With PBEsol+D3(BJ), we obtain for CsKS [P42/mmc] an energy of formation of -1.2 eV/atom.

With r2SCAN, we obtain for RbAsCl3F [P1] an energy of formation of -1.6 eV/atom.

Calculations on ordered GaP0.5As0.5 [No. 8] with HSE06 yield an energy of formation of -0.5 eV/atom.

With PBEsol, we obtain for Cl2Li5N [No. 166] an energy of formation of -1.2 eV/atom.